Computed values

Q: What does HSE06 give for MoO₈VW₂ (space group Cmmm)?
A: The largest on-site spin moment is 1.804 μB.